Computed values

formula	space group	case	theory	remark	result
SnHfGe2	R3m, No. 160	As incorporated on the Ge sublattice (next to 3 Hf and 1 Sn), 25% As	r²SCAN	-	average DOS within approximately ±0.4 eV of the Fermi level 0.348 states/eV per atom
ordered NiAl0.75In0.25	Im-3m, No. 229	Ga incorporated on the In sublattice, 1 in 4	LAK	-	average DOS within approximately ±0.4 eV of the Fermi level 0.468 states/eV per atom
β-MnO2	P42/mnm	neutral Mn vacancy, 24-atom cell	GGA-PBEsol	-	average DOS within approximately ±0.4 eV of the Fermi level 0.480 states/eV per atom; spin polarization ratio near the Fermi energy -15.10 %; net spin magnetic moment per cell 3.471 μB; max. atomic spin moment m_s 2.249 μB
tetragonal WSi2	I4/mmm, No. 139	Al incorporated on the Si sublattice, 1 in 18	revPBE	doubtful	average DOS within approximately ±0.4 eV of the Fermi level 0.171 states/eV per atom
4Hb-TaSe2	-	-	optB86b-vdW	doubtful	average DOS within approximately ±0.4 eV of the Fermi level 0.536 states/eV per atom
PbSi3C3Sn	-	P incorporated on the C sublattice (site 1 of 3) in a sheet, 16.7% P	GGA-PBE	doubtful	average DOS within approximately ±0.4 eV of the Fermi level 0.111 states/eV per atom
NiAs-type ScTe	-	under +1% of biaxial strain in the (0001) plane	DFT-LDA	-	average DOS within approximately ±0.4 eV of the Fermi level 0.769 states/eV per atom
ScTaInC	P6_3mc, No. 186	under +0.8% of biaxial strain in the (0001) plane	GGA-PBE	-	average DOS within approximately ±0.4 eV of the Fermi level 0.310 states/eV per atom
LiAl	I4_1/amd, No. 141	Ga incorporated on the Li sublattice, under -0.75% of biaxial strain in the (001) plane, 1 in 16	GGA-PBEsol	-	average DOS within approximately ±0.4 eV of the Fermi level 0.201 states/eV per atom
rock-salt InN	Fm-3m	-	r2SCAN+D4	-	average DOS within approximately ±0.4 eV of the Fermi level 0.006 states/eV per atom
orthorhombic perovskite SrNbO3	-	-	GGA-PBEsol	-	average DOS within approximately ±0.4 eV of the Fermi level 0.258 states/eV per atom
Ti4Al2CN	P-3m1, No. 164	-	DFT-LDA	-	average DOS within approximately ±0.4 eV of the Fermi level 0.435 states/eV per atom
Mg5Pb	R32, No. 155	-	TPSS	doubtful	average DOS within approximately ±0.4 eV of the Fermi level 0.469 states/eV per atom
C15 HfZn2	Fd-3m	-	DFT-LDA	-	average DOS within approximately ±0.4 eV of the Fermi level 0.925 states/eV per atom
Ga4Al2N5P	P3m1, No. 156	neutral vacancy on the Al sublattice (next to 1 N), 36-atom cell	DFT-LDA	-	average DOS within approximately ±0.4 eV of the Fermi level 0.057 states/eV per atom
NbMoSe4	P-6m2	-	r2SCAN+rVV10	-	average DOS within approximately ±0.4 eV of the Fermi level 0.373 states/eV per atom